Formula & System & Method & Remark & Co 2p3/2 binding energy shift relative to the substrate peak [eV] & ΔBE_initial(Co 2p3/2) vs. substrate peak [eV] & Co 2p3/2 final-state shift vs. the substrate line [eV] \\
\hline
bare Co(0001) & surface Co atom (bonded to 9 Co, and to W of the adsorbate; 0.1 Å below the adsorbate-free surface's top heavy atom) beside the adsorbed product of the step WCl5 → WCl4* + Cl*, coverage 1.19 per nm² & r²SCAN ΔSCF on r²SCAN+rVV10 geometries & its lab check passed, but had no case like this; the program warned about the relaxation's electronic state; the product may have lower forms; about the mean of a spin-split line & 0.26 & 0.15 & 0.11 \\